Compound & Space group & Case & Method & Remark & Result \\
\hline
rhombohedral InSe & - & carbon interstitial ($\mathrm{C_{i}}$), using elemental reference phases for the atomic chemical potentials & DFT-HSE06 & a lower state may be missing; not checked against measurements & formation energy with Fermi level in mid gap 4.87 eV; most stable charge with Fermi level in mid gap 0.00 e; formation energy with Fermi level at valence band top (charge 0) 4.87 eV \\
freestanding (011)-oriented Hf$_{0.5}$Zr$_{0.5}$O$_2$ thin film 8 cation layers thick, cut from the ferroelectric orthorhombic Pca2_1 phase & - & P along c, Hf and Zr ordered on alternate planes, F substituted for 2 O per 37 Å² on each face, 2 F per O removed & r2SCAN+rVV10 & not checked against measurements & effective coordination number in cation layer 1 (counted from the polarization's positive face) 5.5; effective coordination number in cation layer 2 (counted from the polarization's positive face) 6.9; effective coordination number in cation layer 3 (counted from the polarization's positive face) 6.5; effective coordination number in cation layer 4 (counted from the polarization's positive face) 6.5; effective coordination number in cation layer 5 (counted from the polarization's positive face) 6.4; effective coordination number in cation layer 6 (counted from the polarization's positive face) 6.5 \\
SiF$_4$(a) → SiF$_3$(a) + F(a) on the Mo(111) facet & - & - & harmonic transition-state theory on RPBE//rev-vdW-DF2 & DFT didn't follow the whole path; the reactant is unbound in this method, so this means little & log10 of the forward rate constant in s⁻¹ (200 °C) 10.2; log10 of the forward rate constant in s⁻¹ (300 °C) 10.6; log10 of the forward rate constant in s⁻¹ (400 °C) 10.8 \\
ε1-Cu$_3$Ge & - & (101)-oriented top face, current direction [010], single-crystalline, specularity p = 0, a axis shorter than b & r2SCAN + a Boltzmann size-effect model & not checked against measurements; its bulk resistivity comes from a calculation that missed its lab check & thin-film resistivity at 295 K (5 nm thick) 16.1 μΩ cm; thin-film resistivity at 295 K (10 nm thick) 12.0 μΩ cm; thin-film resistivity at 295 K (20 nm thick) 9.72 μΩ cm \\
the gas-phase dissociation ZnFI → ZnI + F & - & - & r2SCAN-D4//ωB97X-D3(BJ) & not checked against measurements & bond dissociation energy at 0 K 5.05 eV \\
H scission step BHOC(CH$_3$)(CHC(CH$_3$)(O))* → BOC(CH$_3$)(CHC(CH$_3$)(O))* + H* on the (10$\bar{1}$5) facet of Ru & - & - & harmonic transition-state theory on optB88-vdW//rev-vdW-DF2 & the same calculation in rev-vdW-DF2 missed its lab check on barriers & log10 of the forward rate constant in s⁻¹ (200 °C) 12.9; log10 of the forward rate constant in s⁻¹ (300 °C) 12.9; log10 of the forward rate constant in s⁻¹ (400 °C) 12.9; log10 of the backward rate constant in s⁻¹ (300 °C, per site at unit coverages) 8.1 \\
O vacancy near the interface of amorphous Al$_2$O$_3$ on bixbyite In$_2$O$_3$(001) & - & 1.1 Å into the amorphous Al2O3 from interface 2, total charge +1, reaction: H in the O vacancy → the vacancy + H on a nearby anion & r2SCAN + transition-state theory with a kT/h prefactor & one path at one site in one model; an end point may not be fully relaxed; more than one step, with one saddle converged; the products have a lower arrangement; not checked against measurements & log10 of the zero-point-corrected reverse rate per second (at 125 °C) 1.7; log10 of the zero-point-corrected reverse rate per second (at 400 °C) 6.5 \\
the gas-phase dissociation MoEt⁺ (rearranged) → Mo + C2H5⁺ & - & - & ωB97M-V//ωB97X-D3(BJ) & not checked against measurements & dissociation energy at 0 K 3.32 eV \\
SiH$_2$F(a) → SiH$_2$(a) + F(a) on the Si-terminated (111) face of CoSi$_2$ & - & - & harmonic transition-state theory on rev-vdW-DF2 & this method missed its lab check on barriers & log10 of the forward rate constant in s⁻¹ (200 °C) 8.2; log10 of the forward rate constant in s⁻¹ (300 °C) 8.9; log10 of the forward rate constant in s⁻¹ (400 °C) 9.4; log10 of the backward rate constant in s⁻¹ (300 °C, per site at unit coverages) 9.8 \\
MoO$_2$Cl on Si-terminated h-MoSi$_2$(10$\bar{1}$1) & - & - & rev-vdW-DF2 & - & zero-point energy change on adsorption 0.04 eV; net Bader charge on the adsorbate -1.77 e; work function change on adsorption (one adsorbate per 1.07 nm²) 0.15 eV; highest harmonic wavenumber of the adsorbate 622 cm-1 \\
α-cristobalite SiO$_2$(101) surface with 4.9 single silanol groups per nm² & - & N atom (in C8H19MoN2O; bonded to C and Mo) of the adsorbed product of the step O-Mo(NtBu)2(NMe2)* + H2O → O-Mo(NtBu)2(OH)* + HNMe2 (earlier: Mo(NtBu)2(NMe2)2 binds at O-H and loses NMe2 as HNMe2), adsorption density 0.61 nm⁻² & r2SCAN ΔSCF on r2SCAN+rVV10 geometries & not checked against measurements; the product may have lower forms & core-level N 1s binding-energy shift (relative to N bonded to C and Mo in gaseous Mo(NtBu)2(NMe2)2) 1.41 eV; initial-state part of the N 1s shift (relative to N bonded to C and Mo in gaseous Mo(NtBu)2(NMe2)2) 1.72 eV; final-state (screening) part of the N 1s shift (relative to N bonded to C and Mo in gaseous Mo(NtBu)2(NMe2)2) -0.31 eV \\
H$_3$O⁺-mediated Ge–O bond hydrolysis in Ge(OH)$_3$–OGeH$_3$ (GeO$_2$ cluster model) in aqueous solution & - & 3 additional explicit water molecules, 1 M etchant, associative mechanism & ωB97M-V/C-PCM//B3LYP-D4 & this method missed its lab check; probably too high, as the hydronium must stay beside the bond & Gibbs energy barrier at 25 °C (largest rise from the reactants or any minimum reached first) 71.0 kJ/mol; log10 of the Eyring rate per bond in s⁻¹ (25 °C, 1 mol/L of etchant) 0.4 \\
a-InGaZnO$_4$ (cooling rate 270 K/ps) & - & O atom (bonded to 2 Ga and 1 Zn; 3.64 Å from the defect) at an O vacancy (charge +2; the missing O was bonded to 1 In and 2 Ga; nearest metals Ga at 2.1 Å, In at 2.2 Å, Ga at 2.4 Å, Zn at 3.0 Å and Ga at 3.0 Å) & DFT-r2SCAN & not checked against measurements; a learned potential made the glass; includes a lasting rearrangement of the glass; without the cell's charged background, about 0.2 eV higher per unit of positive charge; with the core hole its sign may differ & initial-state O 1s binding-energy shift (relative to its element's mean in the defect-free film) 0.30 eV; initial-state O 1s binding-energy shift (relative to the same atom without the defect) 0.08 eV \\
LiPt$_3$B & P$\bar{6}$2m & relaxed using the r2SCAN functional & HSE06 + Boltzmann transport with a constant mean free path & the same calculation in r2SCAN missed its lab check; so anisotropic that a polycrystal's value can lie far from the mean & apparent carrier density from the size of the mean Hall coefficient at 295 K 3.16 ×10²² cm⁻³; Hall mobility at 295 K per nm of mean free path 1.49 cm²/(V s) \\
single Re atom on unsupported graphene with a six-carbon hole (one ring) functionalized with F, one per rim atom on all 6 rim atoms & - & - & RPBE on r2SCAN+rVV10 geometries & the same calculation in r2SCAN+rVV10 missed its lab check; a second code binds it more weakly; a lower state that displaces an atom of the sheet isn't counted & binding energy (at its deepest site, against the free atom, positive if bound) 0.00 eV \\
reaction Ti(CH3CH(CH3)O)2(NH)* → Ti(CH3CH(CH3)OH)(CH3CH(CH3)O)N* on N/Ti-terminated TiN(100) & - & - & RPBE//rev-vdW-DF2 & this method puts whole depositions too far uphill & reaction energy (each species adsorbed separately) 1.47 eV \\
gas-phase dissociative electron attachment e⁻ + GeCl(OEt) → Ge(OEt)⁻ + Cl & - & - & ωB97M-V//ωB97X-D3(BJ) & not checked against measurements & thermochemical threshold energy at 0 K 3.71 eV \\
a-In–Ga–Zn–O with cation ratio In:Ga:Zn = 3:1:1 & - & O atom (bonded to 2 In and 2 Zn; 2.50 Å from the defect) at interstitial H (charge -1; as H on metal; nearest metals Zn at 1.6 Å, Zn at 1.7 Å, In at 2.6 Å, In at 2.7 Å and In at 3.5 Å) & LAK on r2SCAN geometries & such values missed their lab check; a learned potential made the glass; usually not the lowest form at this charge; includes a lasting rearrangement of the glass & quadrupole coupling C_Q of ¹⁷O 2.35 MHz \\
2×1 reconstruction of the Si$_{0.5}$Ge$_{0.5}$ (100) surface terminated with one hydrogen per dimerized atom & - & aniline adsorbed, 1.22 nm² supercell & ωB97M-V//r2SCAN+rVV10 & not checked against measurements; one random arrangement of the alloy & molecular adsorption energy (negative if bound) -0.49 eV \\
hydroxylated monoclinic ZrO2(-111), with 4.5 bridging OH per nm² & - & reaction butanal → C4H8O* (in which its C bonds to the surface's O), 1.33 nm² cell, gas at 10 Pa & transition-state theory on optB88-vdW//r2SCAN+rVV10 & r2SCAN+rVV10 missed its lab check on sticking probabilities; a higher saddle may lie on the way; includes a rearrangement of the surface; no saddle was found; the product can fall back, so it assumes a further step that takes 1 s & log10 of the net rate per site in s⁻¹, ignoring competing reactions (150 °C) -0.2; log10 of the net rate per site in s⁻¹, ignoring competing reactions (250 °C) -3.0; log10 of the net rate per site in s⁻¹, ignoring competing reactions (350 °C) -4.9; log10 of the net rate per site in s⁻¹, ignoring competing reactions (450 °C) -6.2 \\
monoclinic HfO$_2$ & P2$_1$/c & carbon substitutional on oxygen ($\mathrm{C_{O}}$), O site in a shell of 4 Hf, mean radius 2.20 Å, charge states 0 and -1 with net moments of 0 μB and 1 μB respectively & DFT-r2SCAN & one charge is never the lowest (negative U); the spin is unsure & mass-weighted displacement ΔQ between the charge states (0/-1) 6.74 amu^½ Å; largest displacement of an atom between the charge states (0/-1) 0.69 Å \\
β-Si$_3$N$_4$(0001) with 6.0 × 10¹⁴ NH$_2$/cm² and 6.0 × 10¹⁴ NH/cm² & - & etch step (*N)SnF3 + H2O(g) → *NH + SnF3(OH)(g) (H2O breaking the last Sn-N back bond; once the site has reacted with 2 HF; Sn in place of the reacting Si atom; the site also has a dative bond to *NH; the site also has a dative bond to *NH2), 1.50 nm² surface cell & r2SCAN+rVV10 & - & change in the cell's outward dipole (after the step, with any gaseous product gone, from the surface before the step) 0.74 e Å \\
the gas-phase dissociative ionization e⁻ + AlCl(OSiH3) → Al(OSiH3) + Cl⁺ + 2 e⁻ & - & - & ωB97M-V//ωB97X-D3(BJ) & not checked against measurements & thermochemical threshold energy at 0 K 15.79 eV \\
gas-phase ion-pair formation e⁻ + AlBr3(SMe2) → AlBr2(SMe2)⁺ + Br⁻ + e⁻ & - & - & B2GP-PLYP-D3(BJ)//ωB97X-D3(BJ) & not checked against measurements & thermochemical threshold energy at 0 K 7.16 eV \\
gas-phase dissociation SiF3(SMe) → SiF2(SMe) + F & - & - & CCSD(T)//ωB97X-D3(BJ) & not checked against measurements & bond dissociation energy at 0 K 6.93 eV \\
PbTiO$_3$ perovskite & - & unstressed P4mm structure, pseudo-cubic axes ordered a ≤ b ≤ c & DFT-PBEsol & the same calculation in PBEsol on the r2SCAN+rVV10 structure missed its lab check; functionals give different forms of the perovskite cell & optical permittivity along a 7.18; optical permittivity along b 7.18; optical permittivity along c 6.62 \\
gaseous AlMeCl & - & name: chloro(methyl)aluminium & ωB97M-V//ωB97X-D3(BJ) & not checked against measurements & vertical ionization energy 7.71 eV; vertical electron affinity 1.18 eV; adiabatic electron affinity 1.59 eV; anion vertical detachment energy 1.90 eV \\
CH$_2$CH* -> C$_2$H$_2$* + H* on RhSi(011) with the MnP structure, Si-terminated, in the b < a < c setting & - & - & optB88-vdW//rev-vdW-DF2 & not checked against measurements & reaction energy (each species adsorbed separately) 0.10 eV \\
O dangling bond (backed by one Si) near the interface of SiO2 on Si0.75Ge0.25(001) strained to Si & - & 5.4 angstroms inside the SiO$_2$ (amorphous) from interface 1 & DFT-HSE06 & one site in one model; one charge is only metastable; has a partly filled orbital; this method missed its lab check & transition level above valence band of Si0.75Ge0.25 (0/-1) -0.41 eV \\
a-In–Ga–Zn–O with cation ratio In:Ga:Zn = 1:4:1 & - & Ga atom (neighbours O at 1.81, 1.81 and 1.86 Å; nearest metal In at 2.83 Å; 3.08 Å from the defect) at an O vacancy holding one H (charge 0; as H on metal; the missing O was bonded to 3 Ga; nearest metals Ga at 1.8 Å, Ga at 2.0 Å, Ga at 2.3 Å, In at 2.9 Å and Zn at 3.1 Å) & DFT-r2SCAN & not checked against measurements; a learned potential made the glass; the structure isn't a minimum in HSE06; this method's Ga and In couplings were 30 to 70% too small in two measured radicals; the isotropic part lacks core polarization; this form is never the stable one in HSE06 & isotropic ⁶⁹Ga hyperfine coupling 261 MHz; principal ⁶⁹Ga hyperfine value (smallest in size) 226 MHz; principal ⁶⁹Ga hyperfine value (middle in size) 230 MHz; principal ⁶⁹Ga hyperfine value (largest in size) 326 MHz \\
HfI2 adsorbed on Hf/N-terminated HfN(100) & - & - & rev-vdW-DF2 & - & net Bader charge on the adsorbate -0.31 e; work function change on adsorption (one adsorbate per 1.03 nm²) 0.61 eV; highest harmonic wavenumber of the adsorbate 175 cm-1 \\
(21$\bar{3}$3) twin grain boundary in hcp rhenium & - & - & PBEsol + SOC + Landauer transport & the same calculation in r2SCAN missed its lab check & specific resistance 1.26 fΩ m²; mean electron reflection probability 55.0 %; Landauer conductance per area 0.4384 ×10¹⁵ S/m² \\